{"formula": "(Zn, Si)-codoped w-AlN with Zn on 16.7% and Si on 16.7% of cation sites", "case": "(0001) film, biaxial strain ε = +1%, one quasi-random cation arrangement in an Al₃₂Zn₈Si₈N₄₈ cell", "xc": "r2SCAN+rVV10", "remark": "this method missed its lab check", "ion-clamped dielectric constant perpendicular to c": 4.50, "out-of-plane optical dielectric constant (parallel to c)": 4.65}
{"formula": "amorphous indium zinc oxide with an atomic In:Zn ratio of 5:1", "case": "O atom (bonded to 4 In; 3.44 Å from the defect) at interstitial H (charge -1; as H on metal; nearest metals In at 2.0 Å, In at 2.0 Å, In at 2.7 Å, In at 3.1 Å and In at 3.2 Å)", "xc": "LAK on r2SCAN geometries", "remark": "such values missed their lab check; a learned potential made the glass; usually not the lowest form at this charge; includes a lasting rearrangement of the glass", "¹⁷O C_Q [MHz]": -2.23}
{"formula": "monoclinic Ga₂O₃", "case": "Te incorporated on the O sublattice, O site with 3 Ga ligands, mean bond length 1.91 Å, net spin moment 0 μB when the charge is +2 and 1 μB when it is +1", "xc": "HISS", "remark": "one charge is never the lowest (negative U)", "ΔQ (+2/+1) [amu^½ Å]": 5.05, "largest atomic displacement between the +2 and +1 charge states [angstrom]": 0.64}
{"formula": "an adatom of In on free-standing monolayer 2H-MoSe2", "xc": "HSE06 hybrid DFT", "remark": "such values missed their lab check", "ε(0/+1) − Ev [eV]": 1.39, "Ec − ε(0/+1) [eV]": 0.59, "CTL (+1/0) w.r.t. vacuum [eV]": -4.34}
{"formula": "rutile GeO₂", "case": "vacancy on the Ge sublattice, net charge 0, S = 1 spin state, roughly Cs-symmetric", "xc": "HSE06 hybrid DFT", "remark": "such values missed their lab check; a lower, rearranged state exists; the state is in doubt; the ground state is unsure; not corrected for spin contamination", "axial ZFS DSS from the spin-spin interaction alone [MHz]": 57506, "absolute value of the rhombic ZFS parameter E (spin-spin part) [MHz]": 379}
{"formula": "wurtzite ZnO", "sg": "P6₃mc", "case": "La incorporated on the Zn sublattice, q = +1, n_def = 1 × 10²⁰ cm⁻³, no scattering by free carriers", "xc": "r2SCAN + T-matrix and Boltzmann transport", "remark": "this method missed its lab check on dopants that give free carriers", "average phonon-defect scattering rate at 1.5 THz due to the mass difference only [ns⁻¹]": 2.0, "average phonon-defect scattering rate at 2 THz due to the mass difference only [ns⁻¹]": 13, "average phonon-defect scattering rate at 3 THz due to the mass difference only [ns⁻¹]": 27, "average phonon-defect scattering rate at 4 THz due to the mass difference only [ns⁻¹]": 20}
{"formula": "interstitial O near the interface of amorphous HfO2 on amorphous In3GaZn2O8", "case": "2.8 Å into the amorphous HfO2 from interface 1, bonded to 3 Hf + 1 O at charge +2, bonded to 3 Hf at charge -2", "xc": "HSE06 hybrid DFT", "remark": "one site in one model; includes a wider rearrangement of the stack; the defect moves or rebonds away from this site; this method missed its lab check; includes rebonding", "ΔQ (0/-2) [amu^½ Å]": 12.4}
{"formula": "ZnInGaO4", "sg": "R3m", "case": "N on O's site, on the 3a site with 3 Ga neighbours at a mean 1.91 Å", "xc": "r2SCAN with HSE06 band edges", "remark": "this method missed its lab check on levels", "zero-phonon transition energy for hole capture by the q = -1 defect [eV]": 2.38, "lattice relaxation energy for hole capture by the -1 charge state [eV]": 0.81, "mean phonon energy Eph for capture of a hole by the -1 charge state [meV]": 52, "lower bound on the Huang–Rhys factor S for hole capture in charge state -1": 15.7, "classical activation energy for non-radiative capture of a hole by the defect with charge -1 [eV]": 0.76, "photoluminescence linewidth at 300 K for recombination of a valence-band hole with the defect in charge state -1 [eV]": 0.55}
{"formula": "hydrogenated amorphous silicon carbonitride (SiCN:H) with 21% H (modelled as Si46N32C26H28)", "case": "reaction Si-H + HF → Si-F + H2 of one molecule with one Si-H bond, at one 1.47 Å bond picked for a low transition state, with the attacked Si bonded to 1 H, 2 N and 1 C, and the leaving H to 1 Si", "xc": "r2SCAN+rVV10", "remark": "this method missed its lab check on reaction energies; the glass is a bond-switching model; this glass's gap and easiest reactions may be those of defects", "final-state energy relative to the free reactant molecule and pristine glass (by-product in the gas phase, negative if exoergic) [eV]": -1.31}
{"formula": "an isolated pair of neutral H and Ba atoms", "case": "lowest electronic state found, spin-unrestricted", "xc": "scalar-relativistic r2SCAN", "excess of α over β electrons at an interatomic distance of 0.5 Å": 1, "excess of α over β electrons at an interatomic distance of 0.6 Å": 1, "excess of α over β electrons at an interatomic distance of 0.7 Å": 1, "excess of α over β electrons at an interatomic distance of 0.8 Å": 1, "excess of α over β electrons at an interatomic distance of 0.9 Å": 1, "excess of α over β electrons at an interatomic distance of 1 Å": 1}
{"formula": "clean (110) facet of Mo", "case": "reaction Mo(CO)6 → Mo(CO)5* + CO* at a full inhibitor layer of HCOOH (bound by HCOOH → CHO2* + ½ H2; 7.2 per nm²), surface cell area 1.54 nm²", "xc": "r2SCAN+rVV10", "remark": "not checked against measurements; the inhibitors move aside, over an unknown barrier", "transition-state energy referenced to the reactants at infinite separation [eV]": 2.71, "activation barrier relative to the adsorbed state [eV]": 3.10, "shift of the transition-state energy by the inhibitor, inhibited less uninhibited surface, each at its best site [eV]": 8.02, "reaction energy from the separated reactants to the adsorbed products [eV]": 0.83}
{"formula": "diamond cubic Si", "sg": "Fd3̄m", "case": "Sb–vacancy pair, charge 0, spin 1/2, about Cs symmetry, nucleus: Si with 4 Si at 2.36 Å, 3.83 Å from the atom with the most spin", "xc": "HSE06 hybrid DFT", "remark": "the ground state is unsure; the isotropic part lacks core polarization", "²⁹Si isotropic hyperfine coupling constant [MHz]": -27.7, "axial spin-dipolar term b of the ²⁹Si A-tensor (A∥ = a_iso + 2b) [MHz]": -4.96}